Calculated properties

r²SCAN+rVV10 gives the reaction Ge-S + HBr → Ge-Br + H-S of one molecule with one Ge-S bond in amorphous-phase GeS2 (at one 2.35 Å bond picked for a low transition state, with the attacked Ge bonded to 2 S, and the leaving S to 2 Ge at an angle of 83° to the bond, with the molecule beside it, before it reacts) (remark: a learned potential made the glass) a Bader charge of the attacked Ge of 0.88 e, a Bader charge of the leaving S of -0.78 e, a Bader charge of the molecule's Br of -0.20 e and a Bader charge of the transferred H of 0.23 e.